First-principles data

1. zinc-blende gallium arsenide, interstitial Ta atom, charge +1, spin 1, about C3v symmetry, nucleus: Ta with 4 Ga at 2.52 to 2.70 Å and 6 As at 2.83 to 2.89 Å, part of the defect and with the most spin: HSE06 (remark: transition-metal guests' couplings missed their lab check; the orbital term is left out, and may be large; the isotropic part lacks core polarization; in a test radical the isotropic part was over 25% off the all-electron value) ¹⁸¹Ta anisotropic hyperfine parameter b (A∥ = a + 2b) -17.0 MHz